We ran r2SCAN on Li2CaTiO4 [Pnma] and found that its formation energy from the elements is -2.93 eV atom⁻¹.